Simulation summary

Within PBEsol, SrLi3 (Fm-3m) (remark: doubtful: the cell and its end members may not have kept one structure) is found to have a ΔE_mix vs. Im-3m Sr and Im-3m Li of 73.75 meV atom⁻¹.